Relaxed structures from a DFT study of acetylacetone (enol) adsorbed on fluorinated hexagonal La2O3(0001), with 15.0 F per nm²

They can include metastable forms and reference structures, such as a clean host or a free molecule. Learned potentials proposed many of the starting structures, and made any amorphous part.

A slab (C5F18H8La36O47), relaxed in r2SCAN+rVV10 with the first 45 atoms held:
114
Lattice="11.7859 0 0 -5.893 10.2069 0 0 0 32" pbc="T T F"
O 1.963 1.134 5
O 5.891 1.134 5
O 9.82 1.134 5
O -0.001 4.536 5
O 3.927 4.536 5
O 7.856 4.536 5
O -1.966 7.938 5
O 1.963 7.938 5
O 5.891 7.938 5
La -0.001 2.267 5.603
La 3.928 2.267 5.603
La 7.856 2.267 5.603
La -1.965 5.67 5.603
La 1.963 5.67 5.603
La 5.892 5.67 5.603
La -3.93 9.072 5.603
La -0.001 9.072 5.603
La 3.928 9.072 5.603
O 3.926 0 7.106
O 7.855 0 7.106
O 11.784 0 7.106
O 1.962 3.402 7.106
O 5.891 3.402 7.106
O 9.82 3.402 7.106
O -0.002 6.805 7.106
O 3.926 6.805 7.106
O 7.855 6.805 7.106
La 1.96 1.131 8.585
La 5.888 1.131 8.585
La 9.817 1.131 8.585
La -0.005 4.533 8.585
La 3.924 4.533 8.585
La 7.853 4.533 8.585
La -1.969 7.936 8.585
La 1.96 7.936 8.585
La 5.888 7.936 8.585
O -0.004 2.265 9.241
O 3.924 2.265 9.241
O 7.853 2.265 9.241
O -1.968 5.668 9.241
O 1.96 5.668 9.241
O 5.889 5.668 9.241
O -3.933 9.07 9.241
O -0.004 9.07 9.241
O 3.924 9.07 9.241
O 2.01 1.105 10.962
O -2.029 7.907 10.976
O 5.891 7.995 10.965
O 9.704 1.034 11.095
O 5.886 1.276 11.134
O 3.946 4.524 11.134
O -0.004 4.568 11.131
O 1.975 7.912 11.127
O 7.936 4.473 11.154
La 0.01 2.17 11.741
La 7.888 2.246 11.726
La 3.814 2.269 11.684
La -1.909 5.742 11.701
La 5.949 5.786 11.715
La 3.946 8.967 11.685
La -3.929 9.088 11.722
La 1.977 5.653 11.785
La -0.097 9.087 11.752
O 1.699 3.032 13.169
O 4.439 6.78 13.199
O -0.292 7.183 13.203
O -4.069 7.172 13.387
O -2.16 10.02 13.403
O -5.549 10.195 13.367
O -1.347 2.823 13.548
O 1.081 9.903 13.6
F 6.11 4.34 13.668
F 4.271 2.567 14.116
F 3.63 9.301 14.11
F -2.106 5.316 14.177
O 1.973 5.725 14.238
F 7.772 2.378 14.273
La -2.093 7.785 14.744
La 5.804 8.159 14.739
La 2.123 1.171 14.753
La 0.166 4.292 14.774
La 1.584 7.949 14.919
La 3.972 4.934 15.043
La 5.858 1.006 15.143
La 9.884 1.242 15.159
La 7.782 4.591 15.437
F -3.917 9.107 15.641
F 3.704 7.276 15.843
F 0.169 2.136 15.879
F 2.279 3.476 15.86
F 5.984 6.02 15.902
F -0.209 6.383 15.882
F -0.357 8.994 15.951
F 7.9 0.306 16.207
F 5.996 3.245 16.221
F 3.844 0.96 16.334
F 9.527 3.343 16.341
F 5.213 9.822 16.285
F -3.116 6.452 16.439
H 2.71 6.667 17.535
O 3.458 5.241 17.587
O 1.87 7.199 17.721
H -0.828 7.164 18.022
H 3.803 2.783 18.056
C 2.673 4.574 18.32
C 1.089 6.432 18.468
H 2.159 2.532 18.694
C 3.034 3.182 18.713
C 1.461 5.149 18.796
C -0.176 7.067 18.893
H 0.021 8.073 19.267
H 0.806 4.562 19.423
H 3.411 3.195 19.741
H -0.683 6.475 19.651

A slab (C5F18H8La36O47), relaxed in r2SCAN+rVV10 with the first 45 atoms held:
114
Lattice="11.7859 0 0 -5.893 10.2069 0 0 0 32" pbc="T T F"
O 1.963 1.134 5
O 5.891 1.134 5
O 9.82 1.134 5
O -0.001 4.536 5
O 3.927 4.536 5
O 7.856 4.536 5
O -1.966 7.938 5
O 1.963 7.938 5
O 5.891 7.938 5
La -0.001 2.267 5.603
La 3.928 2.267 5.603
La 7.856 2.267 5.603
La -1.965 5.67 5.603
La 1.963 5.67 5.603
La 5.892 5.67 5.603
La -3.93 9.072 5.603
La -0.001 9.072 5.603
La 3.928 9.072 5.603
O 3.926 0 7.106
O 7.855 0 7.106
O 11.784 0 7.106
O 1.962 3.402 7.106
O 5.891 3.402 7.106
O 9.82 3.402 7.106
O -0.002 6.805 7.106
O 3.926 6.805 7.106
O 7.855 6.805 7.106
La 1.96 1.131 8.585
La 5.888 1.131 8.585
La 9.817 1.131 8.585
La -0.005 4.533 8.585
La 3.924 4.533 8.585
La 7.853 4.533 8.585
La -1.969 7.936 8.585
La 1.96 7.936 8.585
La 5.888 7.936 8.585
O -0.004 2.265 9.241
O 3.924 2.265 9.241
O 7.853 2.265 9.241
O -1.968 5.668 9.241
O 1.96 5.668 9.241
O 5.889 5.668 9.241
O -3.933 9.07 9.241
O -0.004 9.07 9.241
O 3.924 9.07 9.241
O 2.008 1.107 10.963
O -2.032 7.914 10.97
O 5.884 7.997 10.97
O 9.705 1.032 11.101
O 5.892 1.271 11.144
O 3.944 4.525 11.141
O 7.937 4.471 11.141
O -0.004 4.561 11.124
O 1.98 7.912 11.122
La 0.013 2.171 11.74
La 3.819 2.267 11.68
La 7.888 2.254 11.725
La -1.906 5.747 11.698
La 5.96 5.783 11.705
La 3.942 8.969 11.69
La -3.928 9.089 11.722
La 1.964 5.657 11.785
La -0.093 9.074 11.767
O 1.707 3.048 13.17
O 4.46 6.736 13.219
O -0.325 7.143 13.173
O -4.073 7.174 13.377
O -2.162 10.021 13.405
O -5.553 10.194 13.378
O -1.337 2.812 13.553
F 6.14 4.299 13.633
O 1.068 9.861 13.634
F 4.278 2.557 14.106
F 3.635 9.267 14.126
F -2.13 5.291 14.165
O 1.963 5.753 14.242
F 7.783 2.343 14.277
La -2.093 7.764 14.737
La 5.823 8.145 14.747
La 2.131 1.171 14.754
La 0.168 4.292 14.768
La 3.977 4.935 14.961
La 1.596 7.951 15.019
La 5.854 0.994 15.149
La 9.903 1.224 15.158
La 7.784 4.558 15.438
F -3.904 9.107 15.641
F 0.186 2.138 15.877
F 2.301 3.515 15.862
F 5.979 5.982 15.886
F -0.264 6.37 15.858
F 3.743 7.234 15.855
F -0.4 9.001 15.963
F 7.908 0.286 16.208
F 5.99 3.234 16.217
F 9.533 3.321 16.347
F 5.229 9.81 16.291
F 3.834 1.005 16.352
F -3.141 6.435 16.431
H 2.964 6.311 17.534
O 1.71 7.277 17.605
O 3.359 5.387 17.69
H 3.245 2.796 17.973
H -1.202 6.626 18.235
C 0.915 6.605 18.317
C 2.467 4.717 18.415
H -0.462 8.226 18.423
C 1.264 5.288 18.745
C -0.399 7.183 18.724
C 2.908 3.37 18.838
H 2.109 2.834 19.344
H 0.57 4.726 19.355
H 3.761 3.471 19.514
H -0.54 7.085 19.802

A slab (C5F18H8La36O47), relaxed in r2SCAN+rVV10 with the first 45 atoms held:
114
Lattice="11.7859 0 0 -5.893 10.2069 0 0 0 32" pbc="T T F"
O 1.963 1.134 5
O 5.891 1.134 5
O 9.82 1.134 5
O -0.001 4.536 5
O 3.927 4.536 5
O 7.856 4.536 5
O -1.966 7.938 5
O 1.963 7.938 5
O 5.891 7.938 5
La -0.001 2.267 5.603
La 3.928 2.267 5.603
La 7.856 2.267 5.603
La -1.965 5.67 5.603
La 1.963 5.67 5.603
La 5.892 5.67 5.603
La -3.93 9.072 5.603
La -0.001 9.072 5.603
La 3.928 9.072 5.603
O 3.926 0 7.106
O 7.855 0 7.106
O 11.784 0 7.106
O 1.962 3.402 7.106
O 5.891 3.402 7.106
O 9.82 3.402 7.106
O -0.002 6.805 7.106
O 3.926 6.805 7.106
O 7.855 6.805 7.106
La 1.96 1.131 8.585
La 5.888 1.131 8.585
La 9.817 1.131 8.585
La -0.005 4.533 8.585
La 3.924 4.533 8.585
La 7.853 4.533 8.585
La -1.969 7.936 8.585
La 1.96 7.936 8.585
La 5.888 7.936 8.585
O -0.004 2.265 9.241
O 3.924 2.265 9.241
O 7.853 2.265 9.241
O -1.968 5.668 9.241
O 1.96 5.668 9.241
O 5.889 5.668 9.241
O -3.933 9.07 9.241
O -0.004 9.07 9.241
O 3.924 9.07 9.241
O 2.007 1.104 10.956
O -2.037 7.901 10.972
O 5.877 8 10.98
O 9.707 1.038 11.106
O 5.896 1.29 11.119
O 7.941 4.471 11.147
O -0.022 4.561 11.127
O 1.985 7.901 11.131
O 3.969 4.534 11.15
La 3.82 2.263 11.658
La 1.959 5.629 11.748
La -1.921 5.743 11.72
La 5.977 5.788 11.72
La 3.932 8.984 11.697
La -3.928 9.092 11.73
La -0.1 9.098 11.732
La 0.022 2.17 11.754
La 7.891 2.24 11.761
O 1.739 3.023 13.178
O -0.304 7.215 13.212
O 4.49 6.744 13.283
O -4.059 7.259 13.377
O -2.079 10.049 13.39
O -5.533 10.204 13.418
O 1.208 9.972 13.462
O -1.297 2.801 13.559
F 6.257 4.376 13.688
F 4.321 2.585 14.037
O 1.952 5.723 14.139
F -2.166 5.33 14.209
F 3.701 9.237 14.158
F 7.863 2.394 14.402
La 2.197 1.207 14.754
La 0.161 4.295 14.818
La -2.074 7.781 14.767
La 1.622 7.927 14.826
La 5.869 8.141 14.777
La 3.997 4.939 14.903
La 5.901 0.998 15.037
La 9.971 1.22 15.184
F -3.878 9.16 15.646
La 7.795 4.547 15.665
F 0.274 2.081 15.879
F 2.339 3.609 15.929
F -0.121 6.415 15.909
F -0.291 9.006 15.856
F 5.931 5.997 15.956
F 3.533 7.087 16.003
F 7.929 0.178 16.105
F 5.826 3.254 16.095
F -1.923 3.509 16.21
F 3.938 0.983 16.305
F -3.206 6.545 16.443
F 5.178 9.726 16.361
H 9.086 2.564 17.946
O 9.446 1.632 18.05
O 7.79 3.551 18.038
H 3.474 9.295 18.069
H 4.864 2.814 18.45
C 8.516 0.924 18.67
C 6.97 2.816 18.668
H 5.561 4.41 18.803
C 7.307 1.483 19.018
C 5.622 3.348 19.029
C 3.017 9.735 18.958
H 2.168 9.143 19.288
H 6.581 0.874 19.536
H 3.784 9.735 19.738
H 5.413 3.173 20.086

A slab (C5F18H8La36O47), relaxed in r2SCAN+rVV10 with the first 45 atoms held:
114
Lattice="11.7859 0 0 -5.893 10.2069 0 0 0 32" pbc="T T F"
O 1.963 1.134 5
O 5.891 1.134 5
O 9.82 1.134 5
O -0.001 4.536 5
O 3.927 4.536 5
O 7.856 4.536 5
O -1.966 7.938 5
O 1.963 7.938 5
O 5.891 7.938 5
La -0.001 2.267 5.603
La 3.928 2.267 5.603
La 7.856 2.267 5.603
La -1.965 5.67 5.603
La 1.963 5.67 5.603
La 5.892 5.67 5.603
La -3.93 9.072 5.603
La -0.001 9.072 5.603
La 3.928 9.072 5.603
O 3.926 0 7.106
O 7.855 0 7.106
O 11.784 0 7.106
O 1.962 3.402 7.106
O 5.891 3.402 7.106
O 9.82 3.402 7.106
O -0.002 6.805 7.106
O 3.926 6.805 7.106
O 7.855 6.805 7.106
La 1.96 1.131 8.585
La 5.888 1.131 8.585
La 9.817 1.131 8.585
La -0.005 4.533 8.585
La 3.924 4.533 8.585
La 7.853 4.533 8.585
La -1.969 7.936 8.585
La 1.96 7.936 8.585
La 5.888 7.936 8.585
O -0.004 2.265 9.241
O 3.924 2.265 9.241
O 7.853 2.265 9.241
O -1.968 5.668 9.241
O 1.96 5.668 9.241
O 5.889 5.668 9.241
O -3.933 9.07 9.241
O -0.004 9.07 9.241
O 3.924 9.07 9.241
O 2.01 1.105 10.962
O -2.028 7.907 10.976
O 5.892 7.995 10.964
O 9.704 1.034 11.094
O 5.886 1.276 11.135
O 3.946 4.523 11.134
O -0.003 4.568 11.132
O 1.975 7.914 11.127
O 7.937 4.473 11.154
La 0.009 2.169 11.74
La 7.888 2.247 11.726
La 3.815 2.269 11.684
La -1.909 5.742 11.701
La 5.949 5.786 11.714
La 3.947 8.966 11.684
La -3.928 9.087 11.722
La 1.979 5.655 11.786
La -0.097 9.087 11.754
O 1.696 3.028 13.173
O 4.437 6.782 13.192
O -0.291 7.183 13.205
O -4.069 7.168 13.387
O -2.164 10.017 13.408
O -5.552 10.193 13.364
O -1.354 2.822 13.544
O 1.072 9.9 13.608
F 6.106 4.334 13.662
F 4.268 2.563 14.119
F 3.624 9.301 14.108
F -2.104 5.316 14.175
O 1.972 5.723 14.238
F 7.767 2.372 14.272
La -2.095 7.783 14.746
La 5.801 8.158 14.736
La 2.119 1.169 14.752
La 0.166 4.289 14.773
La 1.579 7.946 14.921
La 3.971 4.929 15.045
La 5.854 1.005 15.151
La 9.879 1.241 15.158
La 7.782 4.59 15.429
F -3.92 9.105 15.64
F 3.704 7.274 15.837
F 0.166 2.133 15.87
F 2.278 3.48 15.869
F 5.986 6.02 15.893
F -0.213 6.378 15.885
F -0.363 8.993 15.959
F 7.898 0.305 16.212
F 5.999 3.245 16.218
F 3.834 0.973 16.346
F 9.524 3.342 16.337
F 5.209 9.821 16.282
F -3.115 6.446 16.439
H 2.735 6.63 17.514
O 3.52 5.238 17.587
O 1.885 7.147 17.704
H 3.398 2.599 17.954
H -0.81 7.017 18.053
C 2.79 4.582 18.388
C 1.143 6.385 18.491
C 3.248 3.235 18.83
C 1.568 5.129 18.864
C -0.137 6.992 18.914
H 0.027 8.023 19.229
H 4.222 3.34 19.313
H 2.548 2.76 19.514
H 0.952 4.551 19.536
H -0.603 6.42 19.713

A slab (C5F18H8La36O47), relaxed in r2SCAN+rVV10 with the first 45 atoms held:
114
Lattice="11.7859 0 0 -5.893 10.2069 0 0 0 32" pbc="T T F"
O 1.963 1.134 5
O 5.891 1.134 5
O 9.82 1.134 5
O -0.001 4.536 5
O 3.927 4.536 5
O 7.856 4.536 5
O -1.966 7.938 5
O 1.963 7.938 5
O 5.891 7.938 5
La -0.001 2.267 5.603
La 3.928 2.267 5.603
La 7.856 2.267 5.603
La -1.965 5.67 5.603
La 1.963 5.67 5.603
La 5.892 5.67 5.603
La -3.93 9.072 5.603
La -0.001 9.072 5.603
La 3.928 9.072 5.603
O 3.926 0 7.106
O 7.855 0 7.106
O 11.784 0 7.106
O 1.962 3.402 7.106
O 5.891 3.402 7.106
O 9.82 3.402 7.106
O -0.002 6.805 7.106
O 3.926 6.805 7.106
O 7.855 6.805 7.106
La 1.96 1.131 8.585
La 5.888 1.131 8.585
La 9.817 1.131 8.585
La -0.005 4.533 8.585
La 3.924 4.533 8.585
La 7.853 4.533 8.585
La -1.969 7.936 8.585
La 1.96 7.936 8.585
La 5.888 7.936 8.585
O -0.004 2.265 9.241
O 3.924 2.265 9.241
O 7.853 2.265 9.241
O -1.968 5.668 9.241
O 1.96 5.668 9.241
O 5.889 5.668 9.241
O -3.933 9.07 9.241
O -0.004 9.07 9.241
O 3.924 9.07 9.241
O 2.003 1.092 10.955
O -2.031 7.898 10.978
O 5.881 7.991 10.976
O 9.71 1.043 11.114
O 5.882 1.281 11.1
O 3.963 4.529 11.128
O -0.008 4.577 11.114
O 1.985 7.908 11.147
O 7.943 4.477 11.164
La 7.869 2.232 11.725
La 3.806 2.265 11.679
La -1.908 5.743 11.714
La 5.958 5.784 11.712
La 3.944 8.983 11.686
La -3.928 9.084 11.733
La -0.103 9.112 11.74
La 0.03 2.189 11.751
La 1.978 5.625 11.767
O 1.77 3.03 13.119
O -0.267 7.26 13.23
O 4.455 6.737 13.256
O -4.06 7.177 13.421
O -2.159 10.008 13.359
O -5.569 10.204 13.393
O 1.163 9.997 13.521
O -1.27 2.878 13.573
F 6.148 4.351 13.667
F 4.342 2.557 14.092
F 3.662 9.254 14.131
F -2.047 5.371 14.203
O 1.958 5.706 14.201
F 7.848 2.428 14.267
La 2.18 1.187 14.75
La -2.061 7.834 14.784
La 1.61 7.943 14.8
La 5.825 8.153 14.775
La 0.184 4.309 14.875
La 3.994 4.95 14.982
La 9.943 1.241 15.112
La 5.948 1.047 15.151
La 7.822 4.627 15.433
F -3.918 9.133 15.643
F 2.356 3.48 15.788
F 0.224 2.099 15.868
F 5.976 6.011 15.928
F -0.149 6.45 15.898
F 3.625 7.172 15.916
F -0.238 9.018 15.897
F 7.977 0.353 16.202
F 6.047 3.272 16.21
F 3.922 0.873 16.254
F 9.612 3.381 16.304
F 5.183 9.799 16.316
F -3.122 6.49 16.441
H 2.476 7.259 17.799
O 3.02 4.806 18.071
H 0.704 7.115 18.101
H 2.879 3.756 18.151
C 1.8 5.284 18.224
C 0.724 4.426 18.319
H 0.01 1.118 18.396
O 2.126 2.56 18.408
C 1.696 6.759 18.373
H -1.123 2.504 18.477
C 0.964 3.021 18.483
H -0.27 4.833 18.452
C -0.17 2.104 18.822
H 1.874 7.008 19.424
H -0.216 2.001 19.91
